| compound | space group | theory | result |
|---|---|---|---|
| lithium iron oxide LiFe₃O₅ | #1 | hybrid DFT (HSE06) | calculated Eg 4.0 eV |
| chromium technetium iodide CrTcI₆ | #84 | r²SCAN+rVV10 | density 5.26 g/cm^3; decomposition energy (negative if stable) 60 meV per atom; energy of cohesion 2.75 eV/atom |